First-principles data

Crystal; Space group; System; Method; Remark; Result; expt.
the transition state of the gas-phase reaction Si(CH3)3(OCH3) + Si(NH2)(OSiH3)3 → Si(CH3)3(NH2) + Si(OCH3)(OSiH3)3; -; "singlet path; second reactant: a molecular model of an amino group on oxide; surface modeled: silicon oxynitride"; ωB97X-D3(BJ); -; "Si-O distance (breaking bond) 1.92 Å; Si-O Mayer bond order (breaking bond) 0.57; Si-N distance (breaking bond) 1.82 Å; Si-N Mayer bond order (breaking bond) 0.88; Si-N distance (forming bond) 2.02 Å; Si-N Mayer bond order (forming bond) 0.64"; -
β-Si3N4(0001) (6.0 NH2/nm², 6.0 NH/nm²); -; "N atom (in CH5GaN; bonded to 2 H and Ga; accepting 2 H bonds from N, donating an H bond to N) of the adsorbed product of the step N-GaMe2* + NH3 → N-GaMe(NH2)* + CH4 (earlier: GaMe3 binds at N-H and loses Me as CH4), areal coverage of 0.67 per square nanometer"; r2SCAN ΔSCF on r2SCAN+rVV10 geometries; "its lab check passed, but had no case like this; the product may have lower forms"; "core-level N 1s binding energy (from the vacuum level of the adsorbate-free surface, calibrated to one measured line) 401.23 eV; core-level N 1s binding-energy shift (relative to the substrate's own line) 0.81 eV; initial-state part of the N 1s shift (relative to the substrate's own line) 0.21 eV; final-state (screening) part of the N 1s shift (relative to the substrate's own line) 0.60 eV"; -
coherent epitaxial Os film on Ti(0001); -; -; PBEsol; "the same calculation in r2SCAN+rVV10 missed its lab check on wetting; the slab's magnetism may be an artefact; includes a change of the substrate itself"; "energy per atom to add monolayer 1 from the unstrained bulk metal (negative if it wets) 0.02 eV; energy per atom to add monolayer 2 from the unstrained bulk metal 0.92 eV; change in surface energy from the first monolayer, against the bulk metal 0.04 J/m²; binding energy per atom of the first monolayer against free atoms (positive if bound) 9.44 eV; energy per atom to bury the first monolayer under the substrate's top layer -0.39 eV"; -
TiN(100) (clean surface); -; "reaction [C4H9O3P]H* + MoCl5 → [C4H9O3P]MoCl4* + HCl at a full inhibitor layer of butylphosphonic acid (bound by BuPO3H2 → PC4H10O3* + ½ H2; 5.6 per nm²), lateral cell area: 1.78 nm²"; rev-vdW-DF2//r2SCAN+rVV10; "not checked against measurements; from a constrained structure, not a true saddle"; transition-state energy (relative to the separated reactants) 5.42 eV; -
non-crystalline Ga-Zn oxide of metal composition Ga:Zn = 1:1; -; "O vacancy holding one H (charge 0; with one electron trapped on metals)"; r2SCAN; "not checked against measurements; a learned potential made the glass; such forms are almost never the stable ones; some sites may ionize in a larger cell"; "standard deviation of the whole ESR pattern from In, Ga and H hyperfine splittings (mean over 19 sites) 71.2 mT; standard deviation of the whole ESR pattern from In, Ga and H hyperfine splittings (lowest of 19 sites) 2.5 mT; standard deviation of the whole ESR pattern from In, Ga and H hyperfine splittings (highest of 19 sites) 145.2 mT; scatter (1σ) of the standard deviation of the whole ESR pattern from In, Ga and H hyperfine splittings (over 19 sites) 41.1 mT"; -
reaction Rh(CH2CHCH2)3* + O* → Rh(CH2CHCH2)2(CH2CHCH)* + OH* on the Rh(211) surface; -; -; rev-vdW-DF2; -; "C-H distance in the transition state (breaking bond) 1.25 Å; H-O distance in the transition state (forming bond) 1.39 Å; magnitude of the transition state's imaginary frequency (rigid slab) 980 cm-1; net Bader charge on the adsorbate in the transition state -0.78 e; zero-point correction to the forward barrier -0.05 eV"; -
OH-terminated α-cristobalite SiO2(101), 4.9 single SiOH/nm²; -; "reaction O-MoCl3(OH)* + H2O → O-MoCl2(OH)2* + HCl (co-reactant's ligand exchange; following O-H* + MoCl5 → O-MoCl4* + HCl and then O-MoCl4* + H2O → O-MoCl3(OH)* + HCl; the grafted Mo is bonded to one O of the surface), 1.63 nm² slab cell"; rev-vdW-DF2//r2SCAN+rVV10; r2SCAN+rVV10 missed its lab check on barriers; "activation barrier (from the adsorbed state) 0.82 eV; transition-state energy (relative to the separated reactants) -0.16 eV; reverse barrier (from the adsorbed products) 0.17 eV; overall barrier (largest rise from any state to a later one, desorption included) 1.17 eV"; -
rutile TiO2 with 1 Ba_Ti and 1 V_O per 16-f.u. cell; -; minimum-energy configuration among those tried, relaxed to σ = 0, SG P1, ideal rutile axes a ≤ b, one domain, 0 K, constant strain; LDA; "the same calculation in r2SCAN+rVV10 missed its lab check; the rutile cell is partly reconstructed; the rutile cell can't hold a distortion that may lower it; the cell is polar, so this may be a frozen ferroelectric's response; undoped rutile TiO2 comes out much too soft"; "mean static permittivity 62.3; static permittivity along a 48.8; static permittivity along b 59.0; static permittivity along c 79.0"; -
gaseous Hf(NH2)⁺; -; singlet, cation of: amidohafnium; ωB97X-D3(BJ); -; Hf-N distance 1.916 Å; -
Mo2OsB2; Pnnm; r2SCAN structure, axes c < a < b; HSE06; -; "product ρλ of resistivity and mean free path (constant mean free path, along a) 17.6 ×10⁻¹⁶ Ω m²; product ρλ of resistivity and mean free path (constant mean free path, along b) 12.9 ×10⁻¹⁶ Ω m²; product ρλ of resistivity and mean free path (constant mean free path, along c) 9.49 ×10⁻¹⁶ Ω m²; product ρλ of resistivity and mean free path (constant mean free path, from the conductivity's mean over directions) 12.5 ×10⁻¹⁶ Ω m²"; -
ZnTe; F-43m; P on Zn's site; DD-RSH-CAM; spin-orbit coupling matters here, and is left out; "transition level above valence band (+1/0) 1.33 eV; transition level below conduction band (+1/0) 1.48 eV; transition level above valence band (0/-1) 1.78 eV; transition level below conduction band (0/-1) 1.02 eV"; ZnTe (F-43m): defect level above the valence band 63.5 meV (for P, acceptor)
HfF4(100) with one added HfF4 unit; -; ligand transfer F* + SiHCl(CH3)2 → Cl* + SiHF(CH3)2, which hands Cl to the added Hf atom (originally bonded to 6 F), 1.52 nm² cell; r2SCAN+rVV10; not checked against measurements; "adsorption energy before reaction (negative if bound) -0.77 eV; reaction energy (from the separated reactants to the separated products) -0.14 eV; reaction energy (from the separated reactants to the adsorbed products, before desorption) -0.93 eV; desorption energy of the gaseous product 0.80 eV"; -
monoclinic InGaZnO4 (IGZO); P2/m; O_{i} defect, no cation disorder, net spin moment per supercell 1 μB in charge state +1 and 0 μB in charge state 0; HSE06; "from an extrapolated curve; such values missed their lab check"; "relaxation energy (charge +1, from the geometry of charge 0) 1.20 eV; Huang Rhys factor (charge +1, from the geometry of charge 0) 35"; -
fcc copper; -; Pd_{Cu} defect; PBEsol; this method missed its lab check; isotropic principal value of the elastic dipole (positive if it expands the crystal) 4.0 eV; -
hydroxylated m-ZrO2(-111) with 4.5 × 10¹⁴ bridging OH/cm²; -; reaction O-H* + HfI4 → O-HfI3* + HI, lateral cell area: 1.33 nm²; optB88-vdW//r2SCAN+rVV10; "r2SCAN+rVV10 missed its lab check on barriers; a lower path may exist; other bonds change too"; transition-state energy (relative to the separated reactants) -1.84 eV; -
zinc-blende GaAs; F-43m; Zr on Ga's site, charge +1; PBEsol; from a small supercell, whose images affect the defect strongly; on-site force constant of Zr (in any direction) 12.5 eV/Å²; -